Q: What does mBEEF give for the (0001) facet of Ag3Te (space group P63/mmc) (thickness t = 9.5 Å)?
A: The calculated band-gap energy is 0.00 eV.

Q: What does HISS give for RhNiP (space group P4/nmm)?
A: The calculated band-gap energy is 0.00 eV.

Q: What does HSEsol give for the (0 1 0) facet of Mg3HfTi2N6 (space group C2/m) (thickness t = 4.6 Å)?
A: The electron affinity is 3.54 eV.

Q: What does r²SCAN give for the (0 1 0) facet of Rh2B (space group Pnma) (thickness t = 3.8 Å)?
A: The surface energy γ is 1.93 J m⁻².

Q: What does GGA-PBEsol give for Ir substituting for Rh in CuRhSiS4 (space group Imma) (1 in 4)?
A: The substitution energy E_sub is 0.27 eV.

Task: estimate the DFT-LDA result for CrMn2Si (space group Fm-3m).
Answer: density of states within about 0.4 eV of the Fermi energy 0.947 states/eV per atom

Task: estimate the r²SCAN result for a cadmium substitutional on gallium (CdGa) in Zr6CuGa2 (space group P31m) (1 out of 12).
Answer: substitution energy E_sub 1.49 eV

Q: What does HSE06+D3(BJ) give for a nanosheet of ordered HfS0.5Te1.5 (space group C2/m) (1L)?
A: The calculated band-gap energy is 0.30 eV.

Task: estimate the BEEF-vdW result for Cs2KRbMg2Cd2Sb4 (space group Fmm2).
Answer: V/N 37.0 Å3/atom

Task: estimate the GGA-PBEsol result for Fe5Pt3Pd2 (space group P4/mmm).
Answer: density of states within about 0.2 eV of the Fermi energy 0.633 states/eV per atom, spin polarization P close to the Fermi level -44.87 %, isotropic shear modulus μ (Hill approximation) 104.5 GPa, Hill Young's modulus E_H 270.4 GPa, stiffness matrix element C11 415.8 GPa and stiffness matrix element C12 82.43 GPa

Q: What does HSE03 give for CrF5 (space group C2/c)?
A: The calculated energy of the lowest unoccupied state relative to the highest occupied state is 2.128 eV and the maximum atom-resolved spin moment is 0.884 μB.

Q: What does optB88-vdW give for Sn2Pt3S3Se7 (space group P3m1)?
A: The density of states within about 0.4 eV of the Fermi energy is 0.135 states/eV per atom.